Simulation summary

compound  theory  B_0 [GPa]
orthorhombic silver sulfate  r2SCAN  69